Within GGA-PBEsol, Sc2SeS2 (Fdd2) is found to have an E_f of -1.90 eV/atom.

ZrNi2Si2 (I4/mmm) was studied in AM05, where its E_f equals -0.92 eV/atom.

Within SevenNet-l3i5 (machine-learned potential), CdSiBr6 (R-3) is found to have an E_f of -0.68 eV/atom.

CsK2InCl6 (R-3) was studied in HSE06 hybrid DFT, where its E_f equals -1.79 eV/atom.

Within HSE06 hybrid DFT, Ca2ZnO3 (Pnma) is found to have an E_f of -2.45 eV/atom.

Hf3Se2 (I4/mmm) was studied in HSE06+D3(BJ), where its E_f equals -1.15 eV/atom.

Au2HgSiS3Te (Cm) was studied in mBEEF, where its E_f equals -0.23 eV/atom.

Within GGA-PBEsol, Ca2AuCu3 (Cm) is found to have an E_f of -0.27 eV/atom.

Within DFT-LDA, RbScTe2 (R-3m) is found to have an E_f of -1.27 eV/atom.

Ta2V3Ge (R-3m) was studied in r2SCAN meta-GGA, where its E_f equals -0.27 eV/atom.

Sc6Bi3TeSe2 (C2/m) was studied in GGA-PBEsol, where its E_f equals -1.10 eV/atom.

AcRhH6 (R-3m) was studied in HSE06 hybrid DFT (remark: doubtful: it includes the strain energy of another functional's geometry), where its E_f equals -0.61 eV/atom.

Within r²SCAN+D3(BJ), CaN2Cl2 (C2/m) is found to have an E_f of -1.68 eV/atom.

CrGa2 (P6/mmm) was studied in SCAN, where its E_f equals 0.02 eV/atom.

PdCu4Sn (F-43m) was studied in HSE06 hybrid DFT (remark: doubtful: it includes the strain energy of another functional's geometry), where its E_f equals -0.11 eV/atom.

Within SevenNet-0+D3(BJ) (machine-learned potential), ScNbO4 (F-43m) is found to have an E_f of -2.79 eV/atom.